crystal; space group; case; method; remark; result; measured
orthorhombic NbV₂CN₂; Amm2; -; r²SCAN; -; "EPC constant λ 0.440; electron mean free path (EMFP) at 300 K 3.183 nm"; -
trigonal Hf₂PtS₅Se; P3m1; -; rVV10; -; calculated band gap 0.56 eV; -
trigonal Ca₂H₃Br; P3̄m1; -; GGA-PBEsol; doubtful: it relaxed to a cell whose proportions differ from the given one's by over 8%; "one-third of the trace of the high-frequency dielectric tensor 5.178; static refractive index n(0) averaged over directions 2.276; birefringence (ne − no) -0.186"; -
triclinic ScAsS₃Se; P1; -; DFT-LDA; -; harmonic mean of the directional hole effective masses 0.913 mₑ; -
tetragonal ZrWIr₆; P4/mmm; -; PET-OMat-S (machine-learned potential); without LO-TO splitting; highest optical phonon frequency at Γ 216 cm⁻¹; -
Nb3Ta2Mo2; R-3m; -; GGA-PBEsol; -; bulk modulus B0 216 GPa; -
orthorhombic SnSSe; Pmn2₁; -; RS-DDH; -; calculated minimum direct band gap 1.683 eV; -
orthorhombic SrCaBr₄; Cmmm; at the lattice parameters of SrCaCl₄; ωB97X; -; calculated band gap 10.46 eV; -
Ti2Nb4N3; Cm; -; LAK; -; density of states N(E) averaged over approximately EF ± 0.2 eV 0.329 states/eV per atom; -
hexagonal ZrNi₂Zn₃; P6/mmm; -; HSE; without LO-TO splitting; highest optical phonon frequency at Γ 336 cm⁻¹; -
rock-salt stannous telluride; Fm3̄m; (111)-plane biaxial strain: +1%; HSE; -; calculated band gap 0.00 eV; unstrained SnTe (Fm-3m): band gap 0.3 eV (0 K)
tetragonal MgCdZn₂S₄; I4̄2m; -; GGA-PBEsol; -; "harmonic mean of the directional hole effective masses 0.427 mₑ; GH 24.24 GPa; Young's modulus (Voigt–Reuss–Hill average) 65.01 GPa; stiffness matrix element C11 85.12 GPa; stiffness matrix element C12 58.18 GPa; stiffness matrix element C13 58.61 GPa"; -